First-principles data

HSE run on Au2AlGaGe2Se8 (space group C2, no. 5) finished: ΔHf = -0.4 eV atom⁻¹
GGA-PBEsol run on UCu2P2 (space group P-3m1, no. 164), (11-20) surface plane, 7.7 Å thin film finished: degree of spin polarisation around EF = 98.54 %